Compound	Case	Functional	Remark	Result
stack of HfO2 (monoclinic, (010) orientation) between TiN(001) electrodes with its oxygen content raised by 7.5 atoms/nm²	O atom (bonded to 3 Hf at 2.03 to 2.08 Å; 0.2 Å from the defect's centre; 4.2 Å into the monoclinic HfO2(010) from the electrode's outer plane) at an O vacancy (4.1 Å into the monoclinic HfO2(010) from the electrode's outer plane) in a stack	LAK ΔSCF on r2SCAN geometries	atoms' shifts narrowly missed their lab check; one small model of the interface; includes a wider rearrangement of the stack; atoms move off their sites; the defect has rebonded away from its first site; a lower structure may be missing; the shift's zero is unsure by a few tenths of an eV	ΔE_B(O 1s) with respect to the mean E_B 3 to 5.5 Å from the metal in monoclinic HfO2(010) without the defect 0.01 eV
sapphire (alumina)	Ca(Al)-Ga(Al) associate, charge -1, atom: O with 2 Al at 1.80 to 1.90 Å, 1 Ga at 1.88 Å and 1 Ca at 2.28 Å, 1.9 Å from the defect	PBEsol ΔSCF on r2SCAN geometries	such values missed their lab check	O 1s core-level shift relative to the perfect crystal -0.89 eV
amorphous HfO2 on amorphous In2O3	O atom (bonded to 4 In at 2.10 to 2.17 Å; 3.0 Å from the defect's centre; 2.4 Å into the amorphous In2O3 from the interface) at an O vacancy with added N (charge -1; at the interface) in a stack	r2SCAN ΔSCF on HSE06 geometries	atoms' shifts narrowly missed their lab check; one small model of the interface	O 1s core-level shift with respect to the mean binding energy in the interior of a-In2O3 without the defect -0.73 eV
pristine monoclinic HfO2(001)	O atom (bonded to H and C, and to Hf of the surface; donating an H bond to O) of intact adsorbed iPrOH, coverage 0.95 per nm²	r2SCAN ΔSCF on r2SCAN+rVV10 geometries	not checked against measurements; the surface is metastable, as it has a lower form; at best metastable, as a reacted form is lower; a bond of the surface opens	O 1s XPS chemical shift vs. O bonded to H and C in gaseous propan-2-ol 0.36 eV; initial-state part of the O 1s shift (relative to O bonded to H and C in gaseous iPrOH) 2.54 eV; final-state (screening) part of the O 1s shift (relative to O bonded to H and C in gaseous iPrOH) -2.18 eV
Al2O3 on SiO2 (both amorphous)	O atom (bonded to 3 Al at 1.77 to 1.85 Å; 2.0 Å from the defect's centre; 1.6 Å into the amorphous Al2O3 from the interface) at an O vacancy with added 2 H (charge +2; 3.0 Å into the amorphous Al2O3 from the interface) in a stack	r2SCAN ΔSCF on HSE06 geometries	atoms' shifts narrowly missed their lab check; one small model of the interface	O 1s core-level shift with respect to the mean binding energy in the interior of a-Al2O3 without the defect 1.66 eV
amorphous In-Ga-Zn oxide (In:Ga:Zn = 1:2:1)	O atom (neighbours Ga at 1.85 Å (which has 4 O), Ga at 1.95 Å (4 O), Ga at 1.97 Å (4 O); 2.09 Å from the defect) at an O vacancy (charge +2; the missing O was bonded to 2 Ga and 1 Zn; nearest metals Ga at 1.9 Å, Zn at 2.3 Å, Ga at 2.6 Å, Zn at 3.2 Å and Zn at 3.2 Å)	LAK ΔSCF on r2SCAN geometries	not checked against measurements; a learned potential made the glass; without the cell's charged background, about 0.2 eV higher per unit of positive charge	O 1s core-level shift (CLS) from the mean O binding energy in the pristine film 1.03 eV
SiO2 (amorphous, Si-CH3 coverage 4.1 nm⁻²)	O atom (in C12H28HfO4; bonded to C and Hf, and to Si of the surface) of reacted Hf(OiPr)4 (split into C9H21HfO3 (on O) and C3H7O (on Si)), coverage 0.34 per nm²	HSE06 ΔSCF on r2SCAN+rVV10 geometries	not checked against measurements; one small patch, and a learned potential made the glass; other products may be lower	core-level O 1s binding-energy shift (relative to O bonded to C and Hf in gaseous Hf(OiPr)4) 1.22 eV
pristine Ir(111)	O atom (in C3NiO3; bonded to C; O-C 1.16 Å; one of 2 alike) of the adsorbed product of the step Ni(CO)4 → Ni(CO)3* + CO*, coverage 0.98 per nm²	PBEsol ΔSCF on r2SCAN+rVV10 geometries	not checked against measurements; the product may have lower forms	O 1s BE shift (after adding the work function of the surface without adsorbates, reference: O attached to C in Ni(CO)4 vapor) -3.30 eV
Si(111), with one H on each top Si atom	O atom (in C2H2F3O2; bonded to H and C) of reacted CF3COOH (turned into C2H2F3O2 (with H from the slab, on Si)), coverage 0.87 per nm²	HSE06 ΔSCF on r2SCAN+rVV10 geometries	not checked against measurements; other products may be lower	O 1s core-electron binding energy shift (ΔCEBE) relative to the O with bonded neighbours H and C in CF3COOH vapour -3.15 eV
a-In–Ga–Zn–O with cation ratio In:Ga:Zn = 1:1:4	O atom (neighbours Ga at 1.85 Å (which has 4 O), Zn at 1.93 Å (5 O), Zn at 1.93 Å (4 O)), defect-free, quenched sample 5	LAK ΔSCF on r2SCAN geometries	not checked against measurements; a learned potential made the glass	O 1s core-level shift (CLS) from the mean O binding energy in the pristine film 0.15 eV
β-Si3N4(10-10) with 4.5 NH2 and 4.5 NH per nm²	O atom (in CHO2; bonded to C, and to Si of the surface) of the adsorbed product of the step NH2* + HCOOH → O2CH* + NH3, coverage 0.76 per nm²	PBEsol ΔSCF on r2SCAN+rVV10 geometries	not checked against measurements; the product may have lower forms	O 1s core-electron binding energy shift (ΔCEBE) relative to O bound to C in an isolated HCOOH molecule -1.75 eV
pristine W(110)	O atom (in CO; bonded to C, and to W of the surface; one of 2 alike) of the adsorbed product of the step Co(C5H5)(CO)* → Co(C5H5)* + CO* (earlier: CoCp(CO)2 dissociates at its bond to CO), coverage 0.88 per nm²	PBEsol ΔSCF on r2SCAN+rVV10 geometries	not checked against measurements; the product may have lower forms	ΔE_B(O 1s) + Φ(adsorbate-free surface), relative to gaseous (C5H5)Co(CO)2, O bonded to C -2.98 eV
ZrO2/SiO2 on Si(001)	O atom (bonded to 2 Si at 1.67 to 1.68 Å with an angle of 168°; 1.7 Å from the defect's centre; 2.5 Å into the amorphous SiO2 from the Si/SiO2 interface at the channel's upper face) at interstitial H (charge +1; 1.0 Å into the amorphous SiO2 from the Si/SiO2 interface at the channel's upper face) in a stack	HSE06 ΔSCF	atoms' shifts narrowly missed their lab check; one small model of the interface	O 1s core-level shift (CLS) referenced to the mean binding energy within the a-SiO2 on the channel's upper side in the absence of the defect 0.85 eV
hydroxylated h-La2O3(0001) with 10.0 OH nm⁻²	surface O atom (bonded to 3 La, and to Al of the adsorbate; 0.3 Å below the adsorbate-free surface's top heavy atom; one of 2 alike) beside the adsorbed product of the step O-H* + O-AlMe(OiPr)* → (O)2Al(OiPr)* + CH4 (earlier: AlMe2(OiPr) monomer binds at O-H and loses Me as CH4), coverage 0.83 per nm²	r2SCAN ΔSCF on r2SCAN+rVV10 geometries	its lab check passed, but had no case like this; one of several forms of this termination; the surface is metastable, as it has a lower form; the substrate's O line converged slowly; the product may have lower forms; a little less sure, as it converged slowly	O 1s BE shift from the substrate signal 0.63 eV; O 1s final-state shift vs. the substrate line 0.62 eV
a-GaZnO (Ga:Zn = 5:1)	O atom (neighbours Ga at 1.83 Å (which has 4 O), Ga at 1.91 Å (4 O), Zn at 1.99 Å (4 O); 2.49 Å from the defect) at interstitial H (charge -1; as H on metal; nearest metals Ga at 1.6 Å, Ga at 2.3 Å, Ga at 2.8 Å, Ga at 2.9 Å and Zn at 3.0 Å)	HSE06 ΔSCF on r2SCAN geometries	not checked against measurements; a learned potential made the glass; usually not the lowest form at this charge; without the cell's charged background, about 0.2 eV higher per unit of positive charge	O 1s core-level shift (CLS) from the mean O binding energy in the pristine film -0.32 eV
a-GaZnO (Ga:Zn = 1:2)	O atom (neighbours Ga at 1.88 Å (which has 4 O), Zn at 1.98 Å (4 O), Zn at 2.00 Å (4 O), Zn at 2.04 Å (4 O)), defect-free, quenched sample 6	LAK ΔSCF on r2SCAN geometries	not checked against measurements; a learned potential made the glass	O 1s core-level shift (CLS) from the mean O binding energy in the pristine film 0.85 eV